Calculated properties

Within PBEsol ΔSCF on r2SCAN+rVV10 geometries, a C atom (in C2H5S; bonded to 2 H, C and S) of reacted EtSH (split into C2H5S (on Al) and H (on O)) on pristine (1-102) facet of α-phase Al2O3 (coverage 0.82 per nm²) (remark: not checked against measurements; other products may be lower) is found to have a core-level C 1s binding-energy shift (relative to C bonded to 2 H, C and S in gaseous EtSH) of -1.26 eV.